Calculated properties

crystal & space group & system & method & result \\
\hline
ordered Ge$_{0.5}$Si$_{2.5}$N$_4$ & Pm & (001)-plane biaxial strain: +1.5% & DFT (PBEsol) & energy relative to the unstrained cell 6.393 meV/atom; mean in-plane stress, positive in tension 6.338 GPa \\
ordered Ge$_{0.25}$Si$_{0.75}$ & R3m & (0001)-plane biaxial strain: +1% & DFT (PBE) & lowest optical phonon at the zone centre (negative if imaginary) 94.70 cm⁻¹ \\
Ca$_2$AsCl & P3m1 & (0001)-plane biaxial strain: +3% & DFT (PBE) & calculated smallest direct gap 1.950 eV \\
Al5P2As3 & R3m & -0.5% biaxial strain in the (0001) plane & DFT (PBE) & volume 22.3 Å³ per atom \\